## α-cristobalite SiO2(101) surface with 4.9 single silanol groups per nm², N atom (in C9H17N2O3Zr; bonded to 2 C and Zr; accepting an H bond from O; one of 2 alike) of the adsorbed product of the step O-Zr(C5H5)(NMe2)2* + O3 → O-Zr(C5H5)(NMe2)(NMeCH2-OOOH)* (earlier: ZrCp(NMe2)3 binds at O-H and loses NMe2 as HNMe2), coverage = 0.61/nm2
HSE06 ΔSCF on r2SCAN+rVV10 geometries results
remark: not checked against measurements; the product may have lower forms
N 1s BE shift relative to the average over 3 N atoms with 2 C and one Zr neighbor in free ZrCp(NMe2)3 molecules: 0.83 eV

## bare monoclinic-phase HfO2 (-111) substrate, N atom (in C2H6N; bonded to 2 C, and to Hf of the surface) of the adsorbed product of the step Sn(NMe2)4 → Sn(NMe2)3* + NMe2*, coverage = 0.76/nm2
r2SCAN ΔSCF on r2SCAN+rVV10 geometries results
remark: not checked against measurements; the product may have lower forms
N 1s CLS w.r.t. N coordinated to 2 C and 1 Sn in a free Sn(NMe2)4 molecule: -1.25 eV
initial-state contribution to the N 1s core-level shift relative to N bonded to 2 C and Sn in gas-phase Sn(NMe2)4: -0.24 eV
ΔBE_FS(N 1s) vs. N bonded to 2 C and Sn in gas-phase Sn(N(CH3)2)4: -1.01 eV

## SiO2 on Si3N4, N atom (bonded to 2 Si at 1.61 Å with an angle of 122°; 3.3 Å from the defect's centre; 6.4 Å into the amorphous Si3N4 from the other interface) at interstitial Si (charge -2; 5.8 Å into the amorphous Si3N4 from the interface) in a stack
r2SCAN ΔSCF on HSE06 geometries results
remark: atoms' shifts narrowly missed their lab check; one small model of the interface; includes a wider rearrangement of the stack; a bond of the stack has broken
N 1s binding energy shift with respect to the same atom without the defect: -3.34 eV

## OH-terminated anatase TiO2(001) (4.7 terminal OH nm⁻²), N atom (in C9H24N3Ti; bonded to 2 C and Ti; one of 3 alike) of the adsorbed product of the step O-H* + Ti(NEtMe)4 → O-Ti(NEtMe)3* + HNEtMe, coverage = 0.78/nm2
r2SCAN ΔSCF on r2SCAN+rVV10 geometries results
remark: not checked against measurements; the real surface's full reconstruction is left out; the product may have lower forms
core-level N 1s binding-energy shift (relative to N bonded to 2 C and Ti in gaseous Ti(NEtMe)4): 0.22 eV
initial-state part of the N 1s shift (relative to N bonded to 2 C and Ti in gaseous Ti(NEtMe)4): 1.06 eV
final-state (screening) part of the N 1s shift (relative to N bonded to 2 C and Ti in gaseous Ti(NEtMe)4): -0.84 eV

## bare GaN(10-10), N atom (in C4H13N2Si; bonded to 2 C and Si, and to Ga of the surface) of reacted SiH(NMe2)3 (split into C4H13N2Si (on Ga and N) and C2H6N (on Ga)), coverage 1.01 per nm²
HSE06 ΔSCF on r2SCAN+rVV10 geometries results
remark: not checked against measurements; other products may be lower
N 1s core-level shift relative to N bonded to 2 C and Si in gas-phase SiH(NMe2)3: 0.82 eV

## Si3N4 on the polar faces of GaN, N atom (bonded to 3 Ga at 1.87 to 1.88 Å; 3.6 Å from the defect's centre; 0.8 Å into the GaN from the interface at the N face (000-1) of GaN) at a Si dangling bond (backed by three N) (charge 0; spin moment 1 μB; 1.0 Å into the amorphous Si3N4 from the interface at the N face (000-1) of GaN) in a stack
HSE06 ΔSCF results
remark: atoms' shifts narrowly missed their lab check; one small model of the interface; the mean of any spin-split line
N 1s binding energy shift with respect to the same atom without the defect: 0.00 eV

## wurtzite ZnO(10-10) hydroxylated to 3.0 terminal and 3.0 bridging OH plus 3.0 adsorbed H2O per nm², N atom (in C8H25HfN4; bonded to H, 2 C and Hf; donating an H bond to O) of reacted Hf(NMe2)4 (turned into C8H25HfN4 (with H from the slab, on O)), coverage = 0.75/nm2
r2SCAN ΔSCF on r2SCAN+rVV10 geometries results
remark: not checked against measurements; other products may be lower
N 1s binding energy shift relative to N bonded to 2 C and one Hf in gas-phase TDMAH: 1.15 eV
N 1s binding-energy shift excluding final-state relaxation (reference: N bonded to 2 C and Hf in the gas-phase Hf(NMe2)4 precursor): 1.50 eV
N 1s final-state shift referenced to N bonded to 2 C and Hf in gaseous TDMAHf: -0.35 eV

## w-aluminium nitride, (O_N + Sc_Al) complex, charge +1, atom: N with 3 Al at 1.87 to 1.88 Å and 1 Sc at 2.02 Å, 2.0 Å from the defect
r2SCAN ΔSCF results
remark: such values missed their lab check
N 1s BE shift vs. pristine crystal: 0.17 eV
initial-state N 1s binding-energy shift with respect to the pristine crystal: 0.32 eV
ΔE_B(N 1s) due to final-state effects (vs. the pristine host): -0.15 eV